Within r2SCAN+rVV10 with HSE06 band edges, the cubic CdSe(110)/orthorhombic Ca₂SiO₄(100) heterointerface is found to have a VBO (CdSe − Ca₂SiO₄) of 1.82 eV and a CBO (CdSe − Ca₂SiO₄) of -2.72 eV.